LAK predicts that orthorhombic Li<sub>8</sub>O<sub>2</sub>BrCl<sub>3</sub> (No. 38) has an electron effective mass m* of 0.58 m_e.
DFT (PBEsol) predicts that orthorhombic ZrTiNi<sub>2</sub>InSb (No. 43) (remark: doubtful) has an electron effective mass m* of 0.58 m_e.